formula	symmetry	theory	remark	result
Al4 As2 Ga2 P1 Sb3	Pm, no. 6	DFT (PBEsol)	-	hole conductivity effective mass (directional harmonic mean) 0.154 mₑ; G_Hill 34.82 GPa; VRH Young's modulus 87.99 GPa; maximum zone-centre vibrational frequency of the computational cell 407.3 cm^-1; energy relative to the composition-weighted average of Ga₂Al₄As₃Sb₃ and Ga₂Al₄P₃Sb₃ in their Pm forms 1.826 meV/atom; VRH Poisson's ratio 0.264
Al1 Cu3 In2 O6	C2/m, no. 12	revPBE+D3(BJ)	doubtful	hole conductivity effective mass (directional harmonic mean) 1.253 mₑ